* InGaZnO4 (amorphous), H atom (of a hydroxyl; nearest O at 0.985 and 1.74 Å; its O has Ga at 1.90 Å (which has 4 O), In at 2.29 Å (5 O)) at interstitial H (charge +1; as a hydroxyl; nearest metals Ga at 2.4 Å, Zn at 2.5 Å, In at 2.7 Å, Ga at 2.8 Å and In at 3.1 Å): DFT (r2SCAN) (remark: such values missed their lab check, which had only other elements; a learned potential made the glass) NQCC C_Q for ²H 0.231 MHz, η (EFG) 0.10